{"compound": "Ba3KS3Si", "space_group": "#217", "method": "hybrid DFT (HSE06)", "calculated band gap [eV]": 1.93}
{"compound": "Li2Te·2H2O", "space_group": "#65", "method": "G0W0 with spin-orbit coupling", "calculated band gap [eV]": 4.60}